Computed values

| crystal | space group | method | result |
|---|---|---|---|
| rubidium dysprosium bismuth telluride (Rb3DyBi2Te6) | C2/m, no. 12 | r2SCAN+rVV10 | Dy–Te nearest-neighbor distance 3.10 angstrom; Bi–Te nearest-neighbor distance 3.15 angstrom; Rb–Te nearest-neighbor distance 3.62 angstrom |
| samarium iridium oxide (Sm6IrO12) | R-3, no. 148 | r²SCAN | Ir–O nearest-neighbor distance 1.95 angstrom; Sm–O nearest-neighbor distance 2.26 angstrom |
| Mg5Al intermetallic | P1, no. 1 | r²SCAN | Mg–Al nearest-neighbor distance 3.02 angstrom; nearest-neighbour spacing d(Mg–Mg) 3.02 angstrom |
| magnesium gold arsenide (Mg4Au3As) | R-3m, no. 166 | r²SCAN | Mg–Au nearest-neighbor distance 2.75 angstrom; Mg–As nearest-neighbor distance 2.86 angstrom |
| Cs5I4Cl | Immm, no. 71 | r2SCAN+rVV10 | Cs–Cl nearest-neighbor distance 3.51 angstrom; Cs–I nearest-neighbor distance 3.78 angstrom |
| calcium tantalum oxide (Ca3TaO6) | C2/m, no. 12 | r²SCAN | Ta–O nearest-neighbor distance 1.97 angstrom; Ca–O nearest-neighbor distance 2.28 angstrom |
| Ag5Zn2Al2 intermetallic | P-1, no. 2 | r²SCAN | nearest-neighbour spacing d(Zn–Zn) 2.51 angstrom; Ag–Zn nearest-neighbor distance 2.66 angstrom; Ag–Al nearest-neighbor distance 2.69 angstrom |
| silver nickel chloride (Ag3NiCl6) | R-3, no. 148 | r2SCAN+U | Ni–Cl nearest-neighbor distance 2.41 angstrom; Ag–Cl nearest-neighbor distance 2.60 angstrom |
| double perovskite OsNiCa2O6 | - | r2SCAN+U | Os–O nearest-neighbor distance 1.91 angstrom; Ni–O nearest-neighbor distance 2.04 angstrom; Ca–O nearest-neighbor distance 2.31 angstrom |
| Yb5Pt2 intermetallic | C2/c, no. 15 | r²SCAN | Yb–Pt nearest-neighbor distance 2.83 angstrom |
| BaMg2Ag2Ga2 intermetallic | R-3m, no. 166 | r²SCAN | Ag–Ga nearest-neighbor distance 2.70 angstrom; Mg–Ag nearest-neighbor distance 2.77 angstrom; Ba–Ga nearest-neighbor distance 3.51 angstrom |
| Ca4ZnGa intermetallic | P4/mmm, no. 123 | r²SCAN | Ca–Ga nearest-neighbor distance 3.15 angstrom; Ca–Zn nearest-neighbor distance 3.15 angstrom |
| BaAl2H8 | R-3m | r²SCAN | Al–H nearest-neighbor distance 1.61 angstrom; Ba–H nearest-neighbor distance 2.64 angstrom |
| cobalt titanium telluride (CoTi4Te4) | Ibam, no. 72 | r2SCAN+rVV10 | nearest-neighbour spacing d(Co–Co) 2.46 angstrom; Co–Ti nearest-neighbor distance 2.54 angstrom; Ti–Te nearest-neighbor distance 2.74 angstrom |
| potassium lithium rhodium hydride (K2LiRhH6) | P-3m1, no. 164 | r²SCAN | Rh–H nearest-neighbor distance 1.67 angstrom; Li–H nearest-neighbor distance 2.00 angstrom; K–H nearest-neighbor distance 2.82 angstrom |
| sodium titanium vanadium fluoride (NaTiVF6) | C2/c, no. 15 | r2SCAN+U | Ti–F nearest-neighbor distance 1.98 angstrom; V–F nearest-neighbor distance 2.07 angstrom; Na–F nearest-neighbor distance 2.30 angstrom |
| lithium nickel titanium oxide (Li4NiTiO6) | C2, no. 5 | r2SCAN+U | Ni–O nearest-neighbor distance 1.88 angstrom; Ti–O nearest-neighbor distance 1.95 angstrom; Li–O nearest-neighbor distance 1.99 angstrom |
| magnesium iron tin oxide (Mg30FeSnO32) | P4/mmm, no. 123 | r2SCAN+U | Fe–O nearest-neighbor distance 1.96 angstrom; Mg–O nearest-neighbor distance 1.96 angstrom; Sn–O nearest-neighbor distance 2.29 angstrom |
| V14WCr intermetallic | Cmmm, no. 65 | r²SCAN | V–Cr nearest-neighbor distance 2.54 angstrom; nearest-neighbour spacing d(V–V) 2.56 angstrom; V–W nearest-neighbor distance 2.58 angstrom |
| potassium thallium uranium telluride (K2TlUTe4) | P2/m, no. 10 | r2SCAN+rVV10 | U–Te nearest-neighbor distance 3.00 angstrom; Tl–Te nearest-neighbor distance 3.25 angstrom; K–Te nearest-neighbor distance 3.42 angstrom |
| V6GaAl5 | Immm | r²SCAN | V–Al nearest-neighbor distance 2.67 angstrom; V–Ga nearest-neighbor distance 2.67 angstrom; nearest-neighbour spacing d(Al–Al) 2.68 angstrom |
| Hf3Pd4Al intermetallic | P4/mmm, no. 123 | r²SCAN | Hf–Pd nearest-neighbor distance 2.73 angstrom; Pd–Al nearest-neighbor distance 2.73 angstrom |
| CaFe6Ga6 intermetallic | Immm, no. 71 | r²SCAN | nearest-neighbour spacing d(Fe–Fe) 2.51 angstrom; Fe–Ga nearest-neighbor distance 2.55 angstrom; Ca–Ga nearest-neighbor distance 2.80 angstrom |
| Ca3LaY2Te6 | C2/m | r2SCAN+rVV10 | Ca–Te nearest-neighbor distance 3.09 angstrom; Y–Te nearest-neighbor distance 3.11 angstrom; La–Te nearest-neighbor distance 3.20 angstrom |